crystal; space group; system; method; computed band-gap energy [eV]
Hf₂VC₃; C2/m; uniaxial [010] strain of -2%; PBE; 0.00